Computed values

Within HSE06 on r²SCAN geometries, a Ga atom (bonded to 4 O; 3.61 Å from the defect) at an O vacancy (charge 0; the missing O was bonded to 1 In and 2 Ga; nearest metals Ga at 1.3 Å, Ga at 1.8 Å, In at 2.4 Å, Ga at 3.3 Å and Ga at 3.6 Å) in amorphous In-Ga oxide (In:Ga = 1:5) (remark: such values missed their lab check; a learned potential made the glass) is found to have a ⁷¹Ga quadrupolar coupling constant C_Q of 23.3 MHz.
A Ga atom (neighbours O at 1.84, 1.84 and 1.93 Å; H at 1.55 Å; nearest metal Ga at 2.70 Å; 1.55 Å from the defect) at an O vacancy with one H 3.4 Å away (charge +1; as H on metal; the missing O was bonded to 2 Ga and 1 Zn; the metals nearest to the vacant site are Ga at 1.7 Å, Ga at 2.0 Å, Zn at 2.1 Å, Ga at 3.3 Å and Zn at 3.4 Å) in a-GaZnO (Ga:Zn = 2:1) was studied in r2SCAN (remark: such values missed their lab check; a learned potential made the glass; the sign means little, as η is near 1), where its ⁷¹Ga quadrupolar coupling constant C_Q equals -28.3 MHz and its electric field gradient asymmetry parameter equals 0.88.
A Ga atom (neighbours O at 1.83, 1.85, 1.87 and 1.91 Å; nearest metal Ga at 3.19 Å; 2.42 Å from the defect) at interstitial H (charge +1; as a hydroxyl; nearest metals Ga at 2.3 Å, Zn at 2.3 Å, Ga at 2.4 Å, Ga at 2.5 Å and In at 2.8 Å) in non-crystalline In–Ga–Zn oxide with [In]:[Ga]:[Zn] = 1:4:1 was studied in r2SCAN (remark: such values missed their lab check; a learned potential made the glass), where its ⁷¹Ga quadrupolar coupling constant C_Q equals 19.6 MHz and its electric field gradient asymmetry parameter equals 0.56.
A Ga atom (bonded to 6 O; 3.81 Å from the defect) at an O vacancy (charge +2; the missing O was bonded to 2 Ga; nearest metals Ga at 1.9 Å, Ga at 2.7 Å, Ga at 2.8 Å, In at 2.8 Å and Ga at 3.1 Å) in a-InGaO (In:Ga = 1:2) was studied in HSE06 on r²SCAN geometries (remark: such values missed their lab check; a learned potential made the glass), where its ⁷¹Ga quadrupolar coupling constant C_Q equals -30.0 MHz.
A Ga atom (neighbours O at 1.83, 1.84, 1.86 and 1.87 Å; nearest metal Ga at 2.88 Å; 2.1 Å from the defect) at an O vacancy (charge +2; the missing O was bonded to 4 Ga; nearest metals Ga at 2.0 Å, Ga at 2.1 Å, Ga at 2.3 Å, Ga at 2.4 Å and Ga at 3.6 Å) in a-GaZnO (Ga:Zn = 5:1) was studied in HSE06 on r²SCAN geometries (remark: such values missed their lab check; a learned potential made the glass), where its ⁷¹Ga quadrupolar coupling constant C_Q equals 15.9 MHz and its electric field gradient asymmetry parameter equals 0.73.
Within HSE06 on r²SCAN geometries, a Ga atom (bonded to 5 O; to 4 O without the defect; 2.49 Å from the defect) at interstitial H (charge -1; as H on metal; nearest metals Ga at 1.5 Å, Ga at 2.5 Å, Ga at 2.8 Å, Ga at 3.2 Å and Ga at 3.4 Å) in Ga2O3 in the amorphous state (remark: such values missed their lab check; a learned potential made the glass; usually not the lowest form at this charge; the sign means little, as η is near 1) is found to have a ⁷¹Ga quadrupolar coupling constant C_Q of -21.4 MHz.
Within r2SCAN, a Ga atom (bonded to 4 O; 3.99 Å from the defect) at an O vacancy holding one H (charge +1; as H on metal; the missing O was bonded to 1 In, 2 Ga and 1 Zn; nearest metals Ga at 2.0 Å, Zn at 2.1 Å, In at 2.3 Å, Ga at 2.4 Å and Ga at 3.4 Å) in non-crystalline In–Ga–Zn oxide with [In]:[Ga]:[Zn] = 2:3:1 (remark: such values missed their lab check; a learned potential made the glass; includes a lasting rearrangement of the glass) is found to have a ⁷¹Ga quadrupolar coupling constant C_Q of 13.7 MHz and an electric field gradient asymmetry parameter of 0.30.
A Ga atom (bonded to 4 O; 3.55 Å from the defect) at interstitial H (charge -1; as H on metal; nearest metals Zn at 1.6 Å, Zn at 1.7 Å, Ga at 3.2 Å, Ga at 3.2 Å and Ga at 3.5 Å) in a-GaZnO (Ga:Zn = 1:1) was studied in r2SCAN (remark: such values missed their lab check; a learned potential made the glass; usually not the lowest form at this charge; includes a lasting rearrangement of the glass), where its ⁷¹Ga quadrupolar coupling constant C_Q equals -11.4 MHz and its electric field gradient asymmetry parameter equals 0.58.